{"formula": "Tl2TiCl2Br4", "sg": "C2/m", "xc": "HISS+SOC", "me* [mₑ]": 1.74}
{"formula": "NbSe2Cl2", "sg": "#2", "xc": "r²SCAN+D3(BJ)", "remark": "doubtful", "me* [mₑ]": 1.21}